Compound & Space group & Case & Functional & Remark & Result \\
\hline
Ga in place of one Rh atom 0.8 Å below the Si-terminated MnP-type RhSi(011) surface & - & axes b < a < c & r2SCAN+rVV10 on rescaled rev-vdW-DF2 geometries & the same calculation in rev-vdW-DF2 missed its lab check on pure metals; reference state: a whole plane shifted sideways, so it may depend on the slab's size & ΔE$_{seg}$ (this site minus the equivalent site at 3.3 Å depth) -0.56 eV \\
pseudomorphic Ge on Si(001) & - & Ge atom (bonded to 4 Ge at 2.42 Å; 8.0 Å into the Ge from the interface) in a stack & r2SCAN ΔSCF on HSE06 geometries & atoms' shifts narrowly missed their lab check; one small model of the interface & Ge 2p XPS peak shift towards higher binding energy from the average position inside the elemental germanium 0.00 eV \\
cobalt at the coincidence-lattice interface of molybdenum (110) with the titanium-terminated (111) face of TiN & - & area per solute 0.98 nm², supercell with 14:13 surface cells, rotation angle 0.8°, in-plane strains in TiN of 0.2% and -2.7% & DFT-r2SCAN & not checked against measurements; an idealized interface, with no sites tried inside the TiN & E$_{seg}$^FS, solute from a bulk substitutional site in Mo to the TiN fracture surface (negative = binding) -0.01 eV \\
antimony-doped Hf$_{0.5}$Zr$_{0.5}$O$_2$ in the polar Pca2_1 phase, Sb on 6.25% of cation sites with compensating V_O on 1.56% of O sites & - & no applied stress, one SQS realization with cell contents Hf$_{15}$Zr$_{15}$Sb$_2$O$_{63}$ & DFT-HSE06 & not checked against measurements & mean electronic dielectric constant 4.65 \\
amorphous indium gallium zinc oxide with an atomic ratio of In:Ga:Zn = 1:3:2 & - & Ga atom (bonded to 4 O; 3.64 Å from the defect) at interstitial H (charge -1; as H on metal; nearest metals Zn at 1.8 Å, In at 1.8 Å, Ga at 2.6 Å, Zn at 2.9 Å and Zn at 3.0 Å) & LAK on r2SCAN geometries & such values missed their lab check; a learned potential made the glass; usually not the lowest form at this charge & ⁷¹Ga quadrupolar coupling constant C_Q 15.3 MHz \\
La$_2$InSi$_2$ & Pbam & after r2SCAN structural relaxation, unit cell with c < a < b & DFT-PBEsol & - & a-axis ρ₀λ figure of merit in the constant-mean-free-path approximation 63.9 ×10⁻¹⁶ Ω m²; (ρ₀λ)_b, constant mean free path 46.2 ×10⁻¹⁶ Ω m²; c-axis ρ₀λ figure of merit in the constant-mean-free-path approximation 18.9 ×10⁻¹⁶ Ω m²; ratio λ/⟨σ⟩ of mean free path to direction-averaged conductivity (constant λ) 33.2 ×10⁻¹⁶ Ω m² \\
gaseous BCl3(NMe3)⁺ & - & doublet, in loosely held pieces, cation of: trichloro(trimethylamine)boron & ωB97X-D3(BJ) & - & shortest B–Cl distance 1.714 Å; B–N distance 4.285 Å \\
Si substituting for Ru at the Σ7 (321)[-111] symmetric tilt grain boundary in CsCl-type RuAl & - & substituting on the most compressed Ru site, one solute atom per 1.00 nm² & DFT-r2SCAN & not checked against measurements & segregation energy relative to a substitutional site in bulk RuAl (negative = favorable segregation) -1.16 eV \\
vacant O site in amorphous In–Zn oxide (In:Zn = 1:1) & - & mean over samples & HISS & a learned potential made the glass; not checked against measurements & effective long-range hopping barrier with the deepest site as energy zero, charge +2 1.42 eV \\
CH$_3$C(CH$_3$)NCHC* → CH$_3$C(CH$_2$)NCHC* + H* on the Si-terminated CoSi$_2$(111) surface & - & - & harmonic transition-state theory on rev-vdW-DF2 & this method missed its lab check on barriers & base-10 logarithm of the forward reaction rate constant in s⁻¹ at 200 °C 5.9; base-10 logarithm of the forward reaction rate constant in s⁻¹ at 300 °C 7.1; base-10 logarithm of the forward reaction rate constant in s⁻¹ at 400 °C 7.9; log10 of the reverse rate constant in s⁻¹ at 300 °C, per site at unit coverages 8.9 \\
silanol-terminated SiO$_2$ (α-cristobalite, (101) face) with 4.9 single ≡Si–OH sites per nm² & - & C atom (in C3H7Cl2Si; bonded to 2 H and 2 C) of the adsorbed product of the step O-H* + Si(nPr)Cl3 → O-Si(nPr)Cl2* + HCl, coverage 0.61 × 10¹⁴ cm⁻² & PBEsol ΔSCF on r2SCAN+rVV10 geometries & its lab check passed, but had no case like this; the product may have lower forms & C 1s core-electron binding energy (CEBE) from the adsorbate-free substrate's vacuum level on a scale anchored to one measured line 290.42 eV \\
(La, Cl) co-doped anatase TiO$_2$ (2 La_Ti + 2 Cl_O in 8 f.u.) & - & lowest-energy configuration in the search, zero-stress geometry, symmetry P-1, a ≤ b along the parent anatase axes, single-domain crystal at constant strain, 0 K & r2SCAN+rVV10 with PBEsol's Born charges and ε∞ & this method missed its lab check; the anatase cell is probably only metastable; the anatase cell is partly reconstructed & smallest principal static dielectric constant ε$_s$,min 12.6; intermediate principal value of the static permittivity tensor 16.8; static relative permittivity ε$_r$ (maximum principal value) 28.5 \\
gaseous AlCl(NHMe)⁻ & - & singlet, anion of: chloro(methylamido)aluminium & ωB97X-D3(BJ) & - & Hirshfeld charge on Al -0.16 e; Hirshfeld charge on Cl -0.45 e; Hirshfeld charge on the methylamido ligand -0.39 e \\
amorphous indium gallium zinc oxide with an atomic ratio of In:Ga:Zn = 5:1:3 & - & O atom (bonded to 3 In; 2.22 Å from the defect) at an O vacancy (charge +2; the missing O was bonded to 4 In; nearest metals In at 2.2 Å, In at 2.4 Å, In at 2.4 Å, In at 2.4 Å and Zn at 3.6 Å) & HSE06 on r2SCAN geometries & such values missed their lab check; a learned potential made the glass & ¹⁷O quadrupolar coupling constant C_Q 5.99 MHz \\
glassy Al$_2$SiO$_5$ & - & reaction Si-O + H2O → Si-OH + H-O of one molecule with one Si-O bond, one scissile bond (1.57 Å, chosen for a low TS), attacked Si center bound to 4 O, leaving-group O to 1 Si and 1 Al at 147° to the scissile bond & rev-vdW-DF2 on r2SCAN+rVV10 geometries & not checked against measurements; a learned potential made the glass; other bonds change too; the search is unsure in glasses with a metal & relative energy ΔE of the reactant complex (free gas + empty glass = 0) -0.90 eV \\
gaseous As(vinyl)3 & - & - & PBE0-D3(BJ) & - & dipole moment 0.83 D; HOMO energy, E$_{HOMO}$ -6.75 eV; calculated energy difference between the LUMO and the HOMO 6.10 eV; zero-point energy (ZPE) 333.9 kJ mol⁻¹; standard absolute molar entropy, 298 K 405 J/(mol K); strongest infrared absorption peak, harmonic wavenumber 619 cm-1 \\
polar o-phase (Pca21) HfO$_2$ (001) film with 6 layers of metal ions and vacuum on both sides & - & polar axis c, with 2 × (OH⁻ added on the positive face and H⁺ added on the negative face) per 26 Å² cell, faces named by its polarization as cut & one-shot HSE06 on r2SCAN+rVV10 orbitals and geometries & not checked against measurements; the film left that phase as it relaxed, and what it became depends on the search; rough, as the bare film leaves this phase & adsorption energy ΔE$_{ads}$ of H$_2$O on the bare slab, normalized per pair of surface charges added (negative if stabilizing) -1.851 eV \\
Mo (110), bare & - & reaction Mo(NtBu)2(NMe2)2 → Mo(NtBu)2(NMe2)* + NMe2* (Mo(NtBu)2(NMe2)2 = bis(tert-butylimido)bis(dimethylamido)molybdenum) at a full inhibitor layer of ethanol (bound by EtOH → C2H5O* + ½ H2; 5.9 per nm²), less one molecule per cell,, surface cell area 1.54 nm² & r2SCAN+rVV10 & not checked against measurements; a lower path may exist; from a constrained structure, not a true saddle; the inhibitors move aside, over an unknown barrier; the reference layer relaxed to a lower form & ΔE$_{TS}$ (vs. separated reactants) 1.51 eV; E$_{TS}$ − E$_{IS}$, with the adsorbed state as initial state (IS) 2.28 eV; E$_{TS}$(inhibited) − E$_{TS}$(uninhibited), each at its best site 6.17 eV \\
dissociation of IrF(NH$_2$)⁺ into IrF and NH$_2$⁺ in the gas phase & - & - & ωB97M-V//ωB97X-D3(BJ) & not checked against measurements; includes a large, rough spin-orbit shift & dissociation energy at 0 K 5.69 eV \\
an O vacancy with added 2 H near the interface of amorphous SiO2 on amorphous InGaZnO4 (model 2) & - & 1.3 Å into the amorphous InGaZnO4 from interface 2 & DFT-HSE06 & one site in one model & spin-only total magnetic moment of the supercell, charge state 0 0.00 μB \\
second transition state in the aqueous cleavage of the Si-Si bond of SiH3-SiH3 (a cluster model of silicon) by HF & - & 3 further explicit waters, etchant at 1 mol/L, associative path; at this point: Si-Si breaks and 2 H transfers & B3LYP-D4/C-PCM & - & internuclear distance of the scissile Si–Si bond to the leaving group 3.097 Å; absolute value of the imaginary frequency 480 cm-1 \\
Ni-terminated δ-Ni$_2$Si(100) with Ru substituted for one Ni atom 0.7 Å below the surface & - & crystal axes b, a, c in order of increasing length & rev-vdW-DF2 & - & Ru height above the topmost atoms of the clean surface -0.51 Å; Ru off-centering distance 0.16 Å; r(Ru–nearest Si) 2.32 Å; r(Ru–nearest Ni) 2.62 Å; AIM atomic charge q_Ru -0.79 e; maximum relaxation distance of any host atom 0.12 Å \\
perovskite SrTiO3 with 3 Ba for Sr in 4 formula units & - & lowest arrangement found, (111) film at 0% biaxial strain, space group Pm, pseudocubic axes a ≤ b ≤ c & DFT-PBEsol & not checked against measurements; for one orientation of the dopants; the cell is polar, so this may be a frozen ferroelectric's response; omits the quantum motion that keeps real SrTiO3 non-polar; includes local shifts around the defects & polarization estimated from nominal ionic charges 21.0 μC/cm² \\
an isolated pair of neutral S and Kr atoms & - & lowest electronic state found, head-on collision, by centre-of-mass energy & scalar-relativistic Hartree-Fock & not checked against measurements & distance of closest approach at 1 eV 2.583 Å; distance of closest approach at 3 eV 2.071 Å; distance of closest approach at 10 eV 1.621 Å; distance of closest approach at 30 eV 1.342 Å; distance of closest approach at 100 eV 1.048 Å; distance of closest approach at 300 eV 0.767 Å \\
gas-phase dissociative ionization e⁻ + PGMEA → CH3OCH2CH(CH3)OCO⁺ (as loosely held pieces) + CH3 + 2 e⁻ & - & parent molecule: 1-methoxy-2-propyl acetate & r2SCAN-D4//ωB97X-D3(BJ) & - & thermodynamic threshold energy at 0 K 9.65 eV \\
amorphous indium gallium zinc oxide with an atomic ratio of In:Ga:Zn = 2:3:1 & - & Ga atom (neighbours O at 1.87, 1.89, 1.91, 1.93 and 2.00 Å; nearest metal Ga at 2.84 Å; 2.24 Å from the defect) at an O vacancy (charge +2; the missing O was bonded to 1 In and 2 Ga; nearest metals In at 2.2 Å, Ga at 2.2 Å, Ga at 2.3 Å, In at 3.4 Å and Zn at 3.4 Å) & DFT-r2SCAN & such values missed their lab check; a learned potential made the glass & ⁷¹Ga quadrupolar coupling constant C_Q 17.7 MHz; EFG asymmetry parameter η 0.34 \\
gas-phase dissociation AlCl2(hfac)⁺ → AlCl(hfac) + Cl⁺ & - & hfac: hexafluoroacetylacetonato & ωB97M-V//ωB97X-D3(BJ) & not checked against measurements & dissociation energy at 0 K 7.09 eV \\
Ruddlesden-Popper Sr4Ti3O10 & - & (001) film at +0.5% biaxial strain, space group I4/mmm, the ideal Ruddlesden-Popper cell's axes a ≤ b & r2SCAN+rVV10 & this method missed its lab check; functionals disagree on whether it's polar; r2SCAN+rVV10 missed a lab check of how strain shifts anatase's soft mode & soft phonon frequency for polarization along a 28 cm-1; soft-mode frequency ω$_s$ in the b direction 28 cm-1; soft TO mode frequency for E ∥ c 181 cm-1; soft-mode share of the a-axis lattice permittivity 0.58; proportion of the ionic dielectric response along b arising from the soft phonon 0.58; Δε$_{soft}$/ε$_{ion}$ along c 0.29 \\
gas-phase negative ion formation via e⁻ + IrO(OH)$_2$ → Ir(OH)$_2$⁻ + O & - & - & CCSD(T)//ωB97X-D3(BJ) & not checked against measurements & thermodynamic threshold energy at 0 K 2.80 eV \\
polar o-phase (Pca21) Hf$_{0.5}$Zr$_{0.5}$O$_2$ (001) film with 6 layers of metal ions and vacuum on both sides & - & polar direction c, Hf/Zr/Hf/Zr plane sequence, 1×2 slab cell, O²⁻ addition (positive face) and removal (negative face), 1 of each per 53 Å² cell & one-shot HSE06 on r2SCAN+rVV10 orbitals and geometries & not checked against measurements; it may have no barrier to the lower form; rough, as the bare film leaves this phase; only metastable & energy of the modified slab minus that of the bare slab, per pair of charges added to the faces 2.428 eV \\
hydroxylated α-Al$_2$O$_3$(1-102) (4.1 terminal OH/nm², 4.1 bridging OH/nm²) & - & surface O atom (bonded to 3 Al; 1.4 Å below the surface's top heavy atom; one of 5 alike) & HSE06 ΔSCF on r2SCAN+rVV10 geometries & - & E$_B$(O 1s) (E$_{vac}$ = 0, calibrated to one experimental line) 534.95 eV; oxygen 1s core-electron binding energy shift (ΔCEBE) from the same level in the substrate -0.81 eV \\
the gas-phase ligand exchange RuOF4 + SiH3N(CH3)2 → RuO(N(CH3)2)F3 + SiH3F & - & - & ωB97M-V//ωB97X-D3(BJ) & not checked against measurements & 298 K reaction enthalpy -179.4 kJ mol⁻¹; reaction Gibbs energy Δ$_r$G at 100 °C and 1 bar -178.6 kJ mol⁻¹; reaction Gibbs energy Δ$_r$G at 200 °C and 1 bar -177.9 kJ mol⁻¹; reaction Gibbs energy Δ$_r$G at 300 °C and 1 bar -177.1 kJ mol⁻¹; reaction Gibbs energy Δ$_r$G at 400 °C and 1 bar -176.2 kJ mol⁻¹ \\